First-principles data

orthorhombic Er2 In2 Ni1 Sn4 [No. 65], (150)-oriented surface, no spin
functional: r2SCAN+rVV10
surface energy σ: 1.1 J m⁻²